Q: What does LAK on r2SCAN geometries give for an O atom (bonded to 2 In and 1 Zn; 3.53 Å from the defect) at an O vacancy holding one H (charge +1; as H on metal; the missing O was bonded to 2 Ga and 1 Zn; nearest metals Ga at 1.8 Å, Zn at 2.0 Å, Ga at 2.8 Å, Zn at 3.2 Å and In at 3.3 Å) in InGaZnO4 with an amorphous structure (remark: such values missed their lab check; a learned potential made the glass)?
A: The ¹⁷O C_Q is 3.33 MHz.